DFT results

r2SCAN predicts that Pd3 Rh1 Y4 (Pmm2, #25) has a spectral reflectance R(λ) at 450 nm of 47 %, a spectral reflectance R(λ) at 550 nm of 51 %, a spectral reflectance R(λ) at 633 nm of 53 % and a spectral reflectance R(λ) at 650 nm of 54 %.

r2SCAN gives Ga1 Y3 (Immm, #71) a spectral reflectance R(λ) at 450 nm of 52 %, a spectral reflectance R(λ) at 550 nm of 54 %, a spectral reflectance R(λ) at 633 nm of 51 % and a spectral reflectance R(λ) at 650 nm of 51 %.

r2SCAN gives Co1 Cr1 V4 (P4/mmm, #123) a spectral reflectance R(λ) at 450 nm of 56 %, a spectral reflectance R(λ) at 550 nm of 58 %, a spectral reflectance R(λ) at 633 nm of 59 % and a spectral reflectance R(λ) at 650 nm of 60 %.

r2SCAN predicts that Nb3ZnC2 (P63/mmc) has a spectral reflectance R(λ) at 450 nm of 52 %, a spectral reflectance R(λ) at 550 nm of 56 %, a spectral reflectance R(λ) at 633 nm of 58 % and a spectral reflectance R(λ) at 650 nm of 58 %.

r2SCAN predicts that Mg2Ni3Ge2 (R3m) has a spectral reflectance R(λ) at 450 nm of 32 %, a spectral reflectance R(λ) at 550 nm of 43 %, a spectral reflectance R(λ) at 633 nm of 51 % and a spectral reflectance R(λ) at 650 nm of 52 %.

r²SCAN+rVV10 gives Bi1 Pd1 Sb1 (P4/nmm, #129) a spectral reflectance R(λ) at 450 nm of 69 %, a spectral reflectance R(λ) at 550 nm of 68 %, a spectral reflectance R(λ) at 633 nm of 64 % and a spectral reflectance R(λ) at 650 nm of 65 %.

r2SCAN gives Ga1 Ir2 Ni1 (P4/mmm, #123) a spectral reflectance R(λ) at 450 nm of 53 %, a spectral reflectance R(λ) at 550 nm of 58 %, a spectral reflectance R(λ) at 633 nm of 58 % and a spectral reflectance R(λ) at 650 nm of 59 %.

r2SCAN predicts that Ag1 Mn1 Zn4 (P4/mmm, #123) has a spectral reflectance R(λ) at 450 nm of 67 %, a spectral reflectance R(λ) at 550 nm of 60 %, a spectral reflectance R(λ) at 633 nm of 64 % and a spectral reflectance R(λ) at 650 nm of 64 %.